Computed values

DFT (r2SCAN) predicts that Heusler Co2ZrAl has a shear modulus of 98 GPa and a Young's modulus of 242 GPa.

HSE06 with spin-orbit coupling where it matters, averaged at 300 K, over all directions predicts that Hg2CdZnS4 [I-42m] has a mean hole mass in HSE06 of 0.77 mₑ.